Q: What does PET-OMAD-S (machine-learned potential) give for a neutral gallium-on-niobium antisite defect in Nb2Zn3Ga [R-3m, #166] (pure-element reservoirs, 24-atom supercell)?
A: The defect formation energy is 1.62 eV.

Task: estimate the r2SCAN+D3(BJ)-ATM+SOC result for a neutral titanium-on-gallium antisite defect (site 1 of 2) in TiGa6 [P6_3/mmc, #194] (28-atom supercell) (remark: doubtful: the average over energy may be far from the value at the Fermi level itself, and can even change the other way).
Answer: mean density of states in a window of roughly ±0.4 eV centred on E_F 0.374 states/eV per atom